Computed values

Compound & Space group & System & Theory & Remark & Result \\
\hline
*AlHF → *AlF + *H over W(110) & - & - & r2SCAN+rVV10//rev-vdW-DF2 & this method puts whole depositions too far uphill & reaction energy (each species adsorbed separately) -0.21 eV \\
polar o-Hf$_{0.5}$Zr$_{0.5}$O$_{2}$ with 6.25% of the cations replaced by Y and 1.56% of the O sites left vacant as compensation & - & (111)-oriented film at +1% epitaxial strain, biaxial, one Hf$_{15}$Zr$_{15}$Y$_{2}$O$_{63}$ special quasirandom structure, uniform switching through the Pbcm phase, oxygen ions passing through the cation planes & HSE06 on r2SCAN+rVV10 geometries & not checked against measurements & switching barrier 181.3 meV per formula unit \\
oxygen at the coincidence-lattice interface of iridium (111) with the (0001) face of β-phase Si$_{3}$N$_{4}$ & - & solute on the most compressed Ir site, one per 1.60 nm², 25:3 cell match, 30° rotation, Si$_{3}$N$_{4}$ strain 3.2% and 3.2% & r2SCAN meta-GGA & not checked against measurements; an idealized interface, with no sites tried inside the Si3N4; the solute relaxes over 1 Å off that site & segregation energy from a substitutional site in bulk Ir (negative if bound) -3.92 eV \\
bare Si(100) showing the p(2×2) buckled-dimer structure & - & reaction SiMe3Cl → SiMe3* + Cl* (dissociative adsorption), 1.18 nm² supercell & transition-state theory on rev-vdW-DF2//r2SCAN+rVV10 & r2SCAN+rVV10 missed its lab check on barriers & log10 of the rate of crossing the barrier in s⁻¹ (from the gas at 1 Torr, per free site, 100 °C) 3.2; log10 of the rate of crossing the barrier in s⁻¹ (from the gas at 1 Torr, per free site, 200 °C) 2.5; log10 of the rate of crossing the barrier in s⁻¹ (from the gas at 1 Torr, per free site, 300 °C) 2.1; log10 of the rate of crossing the barrier in s⁻¹ (from the gas at 1 Torr, per free site, 400 °C) 1.9; log10 of the rate constant of crossing the barrier in s⁻¹ (from the adsorbed state, 100 °C) 6.8; log10 of the rate constant of crossing the barrier in s⁻¹ (from the adsorbed state, 200 °C) 7.9 \\
reconstructed, initially clean β-Ga$_{2}$O$_{3}$(010) slab with 2 F substituted for each of 0.7 O atoms per nm² & - & 1.37 nm² supercell & RPBE//r2SCAN+rVV10 & a rebuilt layer, which a real surface needn't reach & shift of the vacuum level from the unmodified surface (against the potential deep in the slab) -0.39 eV \\
a regular Ga-O bond near the interface of amorphous Al2O3 on amorphous InGa3Zn2O8 & - & 0.9 Å into the amorphous InGa3Zn2O8 from interface 2, total charge 0, reaction: Ga-O + H2 → Ga-H + H-O & RPBE + transition-state theory with a kT/h prefactor & one path at one site in one model; not checked against measurements & log10 of the zero-point-corrected forward rate per second (at 125 °C) 1.6; log10 of the zero-point-corrected forward rate per second (at 400 °C) 6.4; log10 of the zero-point-corrected reverse rate per second (at 125 °C) 10.6; log10 of the zero-point-corrected reverse rate per second (at 400 °C) 11.8 \\
zinc monoselenide & F$\bar{4}$3m, cubic & (111) ISF, hole concentration 2×10²⁰ cm⁻³ & r2SCAN meta-GGA & not checked against measurements & fault energy 19.0 mJ/m² \\
a-InGaZnO (In:Ga:Zn = 2:1:2) & - & O atom (bonded to 1 In, 2 Ga and 1 Zn; 3.40 Å from the defect) at an O vacancy holding two H (charge 0; as two H on metals; the missing O was bonded to 2 In, 1 Ga and 1 Zn; nearest metals Zn at 1.9 Å, In at 2.2 Å, Ga at 2.3 Å, In at 2.6 Å and Zn at 3.1 Å) & r2SCAN meta-GGA & such values missed their lab check; a learned potential made the glass; includes a lasting rearrangement of the glass & quadrupole coupling C_Q of ¹⁷O -3.43 MHz; field-gradient asymmetry η 0.68 \\